First-principles data

Formula, Space group, System, Theory, Result
Cs2CuGaP2, P42/m, -, DD-r²SCANH with spin-orbit coupling, calculated E_gap 1.99 eV
Co2NiIr, Cmcm, (010) surface, DFT (r2SCAN), r²SCAN adsorption energy E_ads of molecularly adsorbed CH4 -0.09 eV